Calculated properties

largely disordered SrZr gate on ZrO2, with 4.5 O/nm² at the interface by DFT-r2SCAN (remark: a learned potential made the glass; this method failed its lab check) → effective work function 3.572 eV
P-4m2 AlInP2(100) [zincblende (110)] on F-43m ZnSe(110) by r2SCAN+rVV10 → ideal work of separation 1.65 J/m2, minimum film–substrate interatomic distance 2.32 Å, interfacial dipole 0.23 eV
I41md TaAs(103) on P-3m1 Nd2O3(0001) by r2SCAN+rVV10 with HSE06 band edges (remark: this method failed a lab check: a barrier's change between two metals on one substrate; 4f levels left out) → electron Schottky barrier 1.83 eV, hole Schottky barrier 3.45 eV
I4/m Hf5Te4(110) on R-3m KLaO2(10-14) by r2SCAN+rVV10 (remark: this method failed a lab check: work of separation) → work of separation W_sep 1.06 J/m2
Ag on AlN(10-10) by DFT-r2SCAN → interface energy per unit area 2.08 J/m2
largely disordered Cu3Sr on amorphous HfSiO4 with 7 O/nm² between them by DFT-r2SCAN (remark: a learned potential made the glass) → vacuum work function of the separated metal slab 2.557 eV
LaMg (110)/Si (110) interface by r2SCAN+rVV10 with HSE06 band edges (remark: this method failed a lab check: a barrier's change between two metals on one substrate) → electron Schottky barrier 0.39 eV, hole Schottky barrier 0.73 eV
Dy2Si2O7/GaN interface by r2SCAN with hybrid band edges (remark: a learned potential made the glass; this method failed a lab check: barrier for electrons; 4f levels left out) → CBO (Dy2Si2O7 relative to GaN) 2.945 eV
ScAl3 (111)/Al4CO4 (110) interface by r2SCAN+rVV10 with HSE06 band edges (remark: this method failed a lab check: a barrier's change between two metals on one substrate) → electron Schottky barrier 2.16 eV, hole Schottky barrier 3.05 eV
P-4m2 Si3Ge(110) [diamond structure (100)] on Pbca PdS2(001) by r2SCAN+rVV10 with HSE06 band edges → valence band step from PdS2 to Si3Ge -0.16 eV, conduction band step from PdS2 to Si3Ge -0.24 eV
β-Ga2O3 (001) with a LaPd3 overlayer by r2SCAN with HSE06 band edges (remark: this method failed its lab check) → electron Schottky barrier 0.37 eV, hole Schottky barrier 3.82 eV
PbS (110)/LiB3O5 (100) heterointerface by r2SCAN+rVV10 with HSE06 band edges → valence band step from LiB3O5 to PbS 4.91 eV
amorphous Tm2O3 on 4H-SiC by r2SCAN with hybrid band edges (remark: a learned potential made the glass; 4f levels left out) → VBO (hole barrier) 2.58 eV
AlInAs2 (100) [zincblende (110)]/As2Te3 (201) heterointerface by r2SCAN+rVV10 with HSE06 band edges → valence band step from As2Te3 to AlInAs2 -0.37 eV, conduction band step from As2Te3 to AlInAs2 0.36 eV
SrCO3 (100) with an As2Te3 (100) overlayer by r2SCAN+rVV10 → work of separation W_sep 0.24 J/m2, shortest distance across the interface 3.28 Å, interfacial dipole -0.03 eV
GaAs (111)B with a ZrPtGe (001) overlayer by r2SCAN+rVV10 → shortest distance across the interface 2.50 Å, interfacial dipole -0.71 eV